Task: estimate the r2SCAN result for chromium at the tungsten position (Cr(W)) in tetragonal Ti3WAl2 (P4/mmm, tetragonal) (1/4 substitution).
Answer: near-Fermi-level density of states (DOS, window half-width ≈ 0.4 eV) 0.646 states/eV per atom